Calculated properties

* rock-salt NaCl (Fm-3m): SevenNet-0 (machine-learned potential) longitudinal acoustic velocity (polycrystalline average) 4.570 km s⁻¹, transverse acoustic velocity vT in polycrystalline form 2.563 km s⁻¹, Debye temperature from elastic constants 298.6 K [experiment: longitudinal speed of sound 4780 m/s, or 4.78 km/s, transverse speed of sound 2.65 km/s (halite), Debye temperature 320 K (calorimetric, limit T to 0 K)]
* PtSTe (P3m1), at 1 GPa: PBE+D3(BJ) density of electronic states g(E) within roughly 0.2 eV on either side of the Fermi level 0.260 states/eV per atom, average vF 4.937 10⁵ m/s
* FeIrMn6N2 (Fm-3m), (001) plane strained biaxially by -1.2%: DFT (PBE) ρ 9.771 g/cm^3, average nearest-neighbour interatomic distance 2.009 Å, shortest bond length from Mn to its first coordination sphere 1.849 Å, longest Mn–neighbour distance in the first coordination sphere 1.882 Å, strain perpendicular to the (001) plane 0.552 %
* ordered NbSe1.5S0.5, nanosheet, under an in-plane biaxial strain of +2.25%: r2SCAN meta-GGA workfunction 5.82 eV
* ZnSiN2 (R-3m): PBE+D3(BJ) formation energy from the elements -0.73 eV atom⁻¹
* Al3B3N4P2 (Amm2): PBE+D3(BJ) average volume per atom 11.9 Å3/atom
* PtZrSi (P4_2/mmc): DFT-LDA density of electronic states g(E) within roughly 0.4 eV on either side of the Fermi level 0.644 states/eV per atom
* ZrN (P63/mmc), +1.6% biaxial strain in the (0001) plane, other dimensions held: DFT (PBEsol) (remark: doubtful) average vF 4.625 10⁵ m/s
* CuCoTi2 (P4/mmm): DFT-LDA density of electronic states g(E) within roughly 0.2 eV on either side of the Fermi level 1.317 states/eV per atom, average vF 2.415 10⁵ m/s
* cadmium germanium arsenide (Aem2), (100) plane strained biaxially by -0.8%: r2SCAN meta-GGA lattice constant a 8.480 Å, b-axis lattice constant 8.315 Å, c lattice constant 11.46 Å, ρ 5.503 g/cm^3, average nearest-neighbour interatomic distance 2.464 Å, shortest bond length from Cd to its first coordination sphere 2.588 Å [experiment: unstrained CdGeAs2 (chalcopyrite, I-42d): density 5.6 g/cm³ (298 K, crystalline)]
* WGeO4 (Cmmm): DFT (PBEsol) average volume per atom 10.3 Å3/atom
* Li7AgO4 (Cm): DFT (PBE) calculated bandgap energy 2.16 eV
* Ca2BiNbO6 (I4/m): SevenNet-l3i5 (machine-learned potential) lowest zone-center optical phonon frequency (negative if imaginary) -198.1 cm⁻¹
* SnAl2O5 (Pnma): SevenNet-l3i5 (machine-learned potential) lowest zone-center optical phonon frequency (negative if imaginary) -78.42 cm⁻¹
* ordered MoS1.25Se0.75 (Pm), (001) plane strained biaxially by +0.8%: PBE+D3(BJ) direction-averaged hole mass mh (harmonic mean) 0.766 m0, strain energy 1.653 meV/atom, mean in-plane stress (negative in compression) 1.986 GPa
* Ti7NbC4 (R3m), -2.4% biaxial strain in the (10-10) plane: DFT (PBE) density of electronic states g(E) within roughly 0.4 eV on either side of the Fermi level 0.573 states/eV per atom, strain energy 13.25 meV/atom, mean in-plane stress (negative in compression) -6.604 GPa